First-principles data

Calculations on a neutral Sb vacancy in Li6SbAs (space group R-3m) (32-atom cell) with AM05 (remark: doubtful: the moment doesn't fit the electron count, so bands are partly filled on this k-mesh) yield a net spin moment of the cell of 0.753 μB and a largest spin moment on one atom of 0.055 μB.
Calculations on Ag substituting for Si in β-cristobalite SiO2 (space group I-42d) (1 in 8) with LAK yield a net spin moment of the cell of 3 μB and a largest spin moment on one atom of 0.809 μB.
Calculations on a neutral indium-site vacancy in tetragonal ordered InP$_{0.5}$As$_{0.5}$ (space group P$\bar{4}$m2, #115) (32-atom supercell) with revPBE+D3(BJ) (remark: doubtful) yield a net spin moment of the cell of 0.000 μB and a largest spin moment on one atom of 0.000 μB.
With rev-vdW-DF2, we obtain for nitrogen on the oxygen site (site 2 of 5) in trigonal ZnPb$_2$SnO$_5$ (space group P3m1, #156) (substituted fraction x = 1/20) (remark: doubtful: the moment doesn't fit the electron count, so bands are partly filled on this k-mesh) a net spin moment of the cell of 0.558 μB and a largest spin moment on one atom of 0.065 μB.
With PBEsol, we obtain for a neutral scandium-site vacancy (5-fold site) in rhombohedral Sc$_4$Y$_2$O$_9$ (space group R3, #146) (60-atom supercell) a net spin moment of the cell of 1 μB and a largest spin moment on one atom of 0.344 μB.
With revPBE, we obtain for bromine on the selenium site (next to 3 Bi) in a sheet of Bi$_3$SbSe$_3$Te$_3$ (substituted fraction x = 1/6) (remark: doubtful) a net spin moment of the cell of 0.333 μB and a largest spin moment on one atom of 0.037 μB.
With LDA+U, we obtain for Cl substituting for O (next to 1 Fe and 2 Sb) in FeSbO4 (space group Cmmm) (1 in 16) (remark: doubtful) a net spin moment of the cell of 0.193 μB and a largest spin moment on one atom of 4.102 μB.
Calculations on lead on the indium site in rhombohedral ordered In$_{0.5}$GaAl$_{0.5}$O$_3$ (space group R3, #146) (substituted fraction x = 1/4) with mBJ yield a net spin moment of the cell of 1 μB and a largest spin moment on one atom of 0.292 μB.
With PBE, we obtain for a neutral As vacancy (site 2 of 4) in GaAl4PAs4 (space group R3m) (40-atom cell) (remark: doubtful) a net spin moment of the cell of 0.095 μB and a largest spin moment on one atom of 0.013 μB.
With LDA, we obtain for a neutral Ca interstitial in Ca2Ge (space group Fm-3m) (48-atom cell) (remark: doubtful: the moment doesn't fit the electron count, so bands are partly filled on this k-mesh) a net spin moment of the cell of 0.946 μB and a largest spin moment on one atom of 0.016 μB.
With WC, we obtain for neutral selenium on the cadmium site (7-fold site) in trigonal BaCd$_2$CSe (space group P3m1, #156) (biaxially strained by -1% in the (0001) plane (ordered-cell indices), supercell of 30 atoms) a net spin moment of the cell of 2.025 μB and a largest spin moment on one atom of 1.097 μB.
Calculations on yttrium on the hafnium site in monoclinic HfO$_2$ (space group P2$_1$/c, #14) (substituted fraction x = 1/8) with PBEsol (remark: doubtful) yield a net spin moment of the cell of 0.180 μB and a largest spin moment on one atom of 0.023 μB.
Calculations on a neutral cesium-site vacancy in trigonal Cs$_2$HfF$_6$ (space group P$\bar{3}$, #147) (27-atom supercell) with r²SCAN yield a net spin moment of the cell of 1 μB and a largest spin moment on one atom of 0.101 μB.
With LAK, we obtain for a neutral Al vacancy (4-fold site) in LuAlO3 (space group Cm) (30-atom cell) a net spin moment of the cell of 3 μB and a largest spin moment on one atom of 0.635 μB.
Calculations on a neutral lithium-site vacancy in rhombohedral Li$_2$MgMn$_3$O$_8$ (space group R$\bar{3}$m, #166) (28-atom supercell) with vdW-DF yield a net spin moment of the cell of 17 μB and a largest spin moment on one atom of 2.748 μB.
With LDA, we obtain for antimony on the tellurium site (next to 3 Cd and 1 Mg) in trigonal ordered Mg$_{0.5}$Cd$_{0.5}$Te (space group P3m1, #156) (substituted fraction x = 1/18) (remark: doubtful) a net spin moment of the cell of 0.441 μB and a largest spin moment on one atom of 0.072 μB.
Calculations on lanthanum on the zirconium site (site 1 of 2) in tetragonal Zr$_2$TiSiO$_8$ (space group I$\bar{4}$m2, #119) (substituted fraction x = 1/6) with PBE (remark: doubtful) yield a net spin moment of the cell of 0.456 μB and a largest spin moment on one atom of 0.044 μB.
Calculations on tin on the bismuth site (site 2 of 2) in rhombohedral Bi$_2$FeAlO$_6$ (space group R3, #146) (substituted fraction x = 1/6) with revTPSS yield a net spin moment of the cell of 14 μB and a largest spin moment on one atom of 3.940 μB.
Calculations on Ga substituting for Si (site 2 of 2) in CoSi (space group R3) (under +1.6% of biaxial strain in the (111) plane, 1 in 16) with PBEsol (remark: doubtful) yield a net spin moment of the cell of 0.304 μB and a largest spin moment on one atom of 0.029 μB.
Calculations on a neutral indium-site vacancy in rhombohedral Y$_3$InN$_4$ (space group R$\bar{3}$m, #166) (biaxial ε$_∥$ = +1.2% in (0001) ({111} in cubic indices), 32 atoms/cell) with PBEsol (remark: doubtful) yield a net spin moment of the cell of 1.063 μB.
Calculations on a neutral niobium-site vacancy in hexagonal VNbC$_2$ (space group P$\bar{6}$m2, #187) (36-atom supercell) with PBEsol (remark: doubtful) yield a net spin moment of the cell of 0.029 μB and a spin polarisation near the Fermi level of 1.36 %.
With PBEsol, we obtain for iron on the gallium site in tetragonal GaAs (space group I$\bar{4}$m2, #119) (1-in-16 doping, with +3% equibiaxial strain parallel to (001)) (remark: doubtful) a net spin moment of the cell of 4.147 μB and a largest spin moment on one atom of 2.977 μB.
Calculations on sulfur on the phosphorus site in a sheet of BP (substituted fraction x = 1/16) with PBEsol (remark: doubtful: the moment doesn't fit the electron count, so bands are partly filled on this k-mesh) yield a net spin moment of the cell of 0.501 μB and a largest spin moment on one atom of 0.028 μB.
Calculations on Cl substituting for O (site 2 of 2) in BaSr2Ti3O9 (space group P-3m1) (1 in 18) with PBE+U (remark: doubtful) yield a net spin moment of the cell of 0.312 μB and a largest spin moment on one atom of 0.103 μB.
With PBEsol, we obtain for a neutral Al vacancy (site 2 of 5) in GaAl7N8 (space group Pmm2) (32-atom cell) (remark: doubtful: the moment doesn't fit the electron count, so bands are partly filled on this k-mesh) a net spin moment of the cell of 2.499 μB and a largest spin moment on one atom of 0.448 μB.
Calculations on Sb substituting for Se in MnSe2O6 (space group P21/c) (25% Sb) with PBEsol yield a net spin moment of the cell of 5 μB and a largest spin moment on one atom of 2.554 μB.
With LDA, we obtain for In substituting for Sn in vacancy-ordered double perovskite Cs2SnCl6 (space group Fm-3m) (1 in 4) (remark: doubtful) a net spin moment of the cell of 0.500 μB and a largest spin moment on one atom of 0.044 μB.
Calculations on neutral sulfur on the tungsten site in rhombohedral ordered W$_{0.5}$Mo$_{0.5}$S$_2$ (space group R3m, #160) (24-atom supercell) with LDA (remark: doubtful) yield a net spin moment of the cell of 0.345 μB and a largest spin moment on one atom of 0.049 μB.
Calculations on a neutral N vacancy (next to 1 Ga) in Sr6AlGaN6 (space group P-6) (28-atom cell) with r²SCAN (remark: doubtful: the moment doesn't fit the electron count, so bands are partly filled on this k-mesh) yield a net spin moment of the cell of 0.778 μB and a largest spin moment on one atom of 0.028 μB.
With r²SCAN, we obtain for a neutral scandium-site vacancy (site 1 of 2) in monoclinic ordered YSc$_{1.5}$In$_{0.5}$N$_3$ (space group C2/m, #12) (24-atom supercell) a net spin moment of the cell of 2.982 μB and a largest spin moment on one atom of 0.325 μB.
With r²SCAN, we obtain for a neutral oxygen-site vacancy (1-fold site) in alpha-VSO$_5$ (space group P4/n, #85) (28-atom supercell) a net spin moment of the cell of 6 μB.
Calculations on Bi substituting for Pb in Pb2HfTiO6 (space group I4mm) (12.5% Bi) with PBE (remark: doubtful: the moment doesn't fit the electron count, so bands are partly filled on this k-mesh) yield a net spin moment of the cell of 0.704 μB and a largest spin moment on one atom of 0.194 μB.